Simulation summary

With r2SCAN+rVV10 with HSE06 band edges, we obtain for the BiOI monolayer/As(01-12) interface (remark: this method failed a lab check: a barrier's change between two contacts, against spectra) a Schottky barrier height for electrons of -0.209 eV and a Schottky barrier height for holes of 2.26 eV.